DFT results

[r²SCAN] Cd3BeS2Te2 (Pm): volume = 26.9 Å³ per atom